{"formula": "amorphous indium gallium oxide with an atomic In:Ga ratio of 1:5", "case": "Ga atom (bonded to 4 O; 2.61 Å from the defect) at an O vacancy holding one H (charge -1; as H on metal; the missing O was bonded to 1 In and 2 Ga; nearest metals Ga at 1.7 Å, In at 1.8 Å, Ga at 2.2 Å, Ga at 3.2 Å and Ga at 3.3 Å)", "xc": "LAK on r²SCAN geometries", "remark": "such values missed their lab check; a learned potential made the glass; metals trap two of the electrons, and in HSE06 such forms are almost never as stable as charge +1; the sign means little, as η is near 1", "C_Q (e²qQ/h) of ⁷¹Ga [MHz]": -11.0}
{"formula": "amorphous oxide with a metal composition of In:Ga:Zn = 1:3:2", "case": "Ga atom (bonded to 4 O at 1.83 to 1.85 Å) (the lower in coupling of 2 such), defect-free, quenched sample 8", "xc": "HSE06 on r²SCAN geometries", "remark": "such values missed their lab check; a learned potential made the glass", "C_Q (e²qQ/h) of ⁷¹Ga [MHz]": 11.7}
{"formula": "amorphous oxide with a metal composition of In:Ga:Zn = 1:1:2", "case": "Ga atom (bonded to 5 O at 1.83 to 2.29 Å), defect-free, quenched sample 8", "xc": "HSE06 on r²SCAN geometries", "remark": "such values missed their lab check; a learned potential made the glass", "C_Q (e²qQ/h) of ⁷¹Ga [MHz]": 17.6}
{"formula": "amorphous gallium zinc oxide with an atomic Ga:Zn ratio of 1:1", "case": "Ga atom (with a share of the trapped electrons; neighbours O at 1.85, 1.86 and 2.13 Å; nearest metal Ga at 2.41 Å; 2.76 Å from the defect) at interstitial H (charge -1; as a hydroxyl; nearest metals Zn at 2.2 Å, Zn at 2.5 Å, Ga at 2.7 Å, Ga at 2.8 Å and Ga at 3.0 Å)", "xc": "LAK on r²SCAN geometries", "remark": "such values missed their lab check; a learned potential made the glass; metals trap two of the electrons", "C_Q (e²qQ/h) of ⁷¹Ga [MHz]": 35.6, "quadrupolar asymmetry parameter η_Q": 0.73}
{"formula": "amorphous indium gallium oxide with an atomic In:Ga ratio of 2:1", "case": "Ga atom (with a share of the trapped electrons; neighbours O at 1.82, 1.86, 1.92 and 1.94 Å; nearest metal In at 3.01 Å; 1.99 Å from the defect) at an O vacancy (charge 0; the missing O was bonded to 1 In and 2 Ga; nearest metals Ga at 1.7 Å, Ga at 2.0 Å, In at 2.4 Å, In at 2.9 Å and Ga at 3.7 Å)", "xc": "LAK on r²SCAN geometries", "remark": "such values missed their lab check; a learned potential made the glass; it may ionize in a larger cell", "C_Q (e²qQ/h) of ⁷¹Ga [MHz]": 14.2, "quadrupolar asymmetry parameter η_Q": 0.84}
{"formula": "amorphous Ga2O3 (a-Ga2O3)", "case": "Ga atom (bonded to 4 O; 3.96 Å from the defect) at an O vacancy (charge +2; the missing O was bonded to 3 Ga; nearest metals Ga at 2.2 Å, Ga at 2.5 Å, Ga at 2.5 Å, Ga at 3.0 Å and Ga at 3.6 Å)", "xc": "HSE06 on r²SCAN geometries", "remark": "such values missed their lab check; a learned potential made the glass; the sign means little, as η is near 1", "C_Q (e²qQ/h) of ⁷¹Ga [MHz]": 19.4}
{"formula": "amorphous In-Ga-Zn oxide (In:Ga:Zn = 3:2:1)", "case": "Ga atom (bonded to 4 O; 3.37 Å from the defect) at interstitial H (charge -1; as H on metal; nearest metals In at 1.9 Å, In at 1.9 Å, Zn at 2.3 Å, In at 2.7 Å and Ga at 3.3 Å)", "xc": "DFT-r2SCAN", "remark": "such values missed their lab check; a learned potential made the glass; usually not the lowest form at this charge", "C_Q (e²qQ/h) of ⁷¹Ga [MHz]": 19.9, "quadrupolar asymmetry parameter η_Q": 0.49}
{"formula": "amorphous In-Ga oxide (In:Ga = 1:1)", "case": "Ga atom (neighbours O at 1.84, 1.89, 1.92 and 2.01 Å; H at 1.71 Å; nearest metal Ga at 2.90 Å; 1.71 Å from the defect) at interstitial H (charge -1; as H on metal; nearest metals Ga at 1.7 Å, Ga at 2.0 Å, In at 3.1 Å, In at 3.1 Å and In at 3.3 Å)", "xc": "DFT-r2SCAN", "remark": "such values missed their lab check; a learned potential made the glass; usually not the lowest form at this charge; the sign means little, as η is near 1", "C_Q (e²qQ/h) of ⁷¹Ga [MHz]": 9.4, "quadrupolar asymmetry parameter η_Q": 1}